First-principles data

- amorphous InGaZnO_x (In/Ga/Zn molar ratio 10/1/1), O atom (bonded to 2 In and 1 Ga at 1.84 to 2.17 Å), pristine, quenched model 7: r2SCAN with semicore states (remark: such values missed their lab check; a learned potential made the glass) ¹⁷O QCC (C_Q) 5.37 MHz
- V_S + 2H defect close to the a-HfO2/1L-WS2 interface, d = 1.5 Å from interface 1 into ML WS2: HSE06+D3(BJ) (remark: one site in one model; its depth differs with its charge) total spin moment in charge state 0 2 μ_B, largest Hirshfeld atomic magnetic moment, on W, in charge state 0 0.56 μ_B
- wurtzite AlN in P63mc, C on N's site next to Ge on Al's site, charge -1, spin 1/2, about Cs symmetry, nucleus: N with 3 Al at 1.86 to 1.87 Å and 1 Ge at 2.05 Å, 2.05 Å from the atom with the most spin: HSE06 (remark: this charge is never the stable one) integrated p spin density inside the atomic PAW sphere 0.070 electrons
- first intermediate in the aqueous cleavage of the Zr-O bond of ZrF3-OSi(OH)3 (a cluster model of a silicate of Zr) by HF, 3 further explicit waters, etchant at 1 mol/L, a path on which the metal first binds the new group; at this point: with the bond whole and a new group other than water on the metal: B3LYP-D4/C-PCM r(Zr–O_leaving) 2.047 Å
- amorphous GaZnO_x (Ga/Zn = 1/5), Zn atom (bonded to 4 O; 2.46 Å from the defect) at interstitial H (charge -1; as a hydroxyl; nearest metals Zn at 2.5 Å, Zn at 2.5 Å, Zn at 2.8 Å, Zn at 2.9 Å and Ga at 3.0 Å): LAK on r2SCAN geometries (remark: such values missed their lab check; a learned potential made the glass; metals trap two of the electrons, and in HSE06 such forms are almost never as stable as charge +1; includes a lasting rearrangement of the glass) C_Q (e²qQ/h) of ⁶⁷Zn -20.5 MHz
- orthorhombic PbZrO3, B-on-Zr substitution (B_Zr): HSE06 (remark: a further charge may be stable; not checked against measurements) highest stable charge state 1 e, minimum stable charge state -5 e
- amorphous In-Ga-Zn oxide (In:Ga:Zn = 1:4:1), Ga atom (neighbours O at 1.81, 1.82, 1.86 and 1.89 Å; nearest metal Zn at 2.92 Å; 2.44 Å from the defect) at interstitial H (charge +1; as a hydroxyl; nearest metals Ga at 2.4 Å, In at 2.7 Å, Ga at 3.0 Å, Zn at 3.1 Å and Ga at 3.4 Å): r2SCAN (remark: not checked against measurements; a learned potential made the glass; without the cell's charged background, about 0.2 eV higher per unit of positive charge; with the core hole its sign may differ) initial-state contribution to the Ga 1s binding energy shift from the average over Ga atoms in the defect-free film 0.04 eV, change in the atom's initial-state Ga 1s binding energy on introducing the defect 0.57 eV
- single adsorbed nickel atom on (111)-oriented rhodium strained 3% in biaxial tension: RPBE (remark: the same calculation in r2SCAN+rVV10 missed its lab check on metal adatoms) E_ad, free-atom reference (negative for exothermic adsorption) -3.280 eV